{"formula": "SiOCH, modeled as methylated amorphous SiO2 with 2.8 Si-CH3 and 1.4 OH per nm²", "case": "reaction O-H* + SiH2I2 → O-SiHI2* + H2, surface cell area 1.45 nm²", "xc": "r2SCAN+rVV10", "remark": "one patch of a glass that a learned potential made; the slab may have a lower form", "length of the new Si-O bond in the product [Å]": 1.61}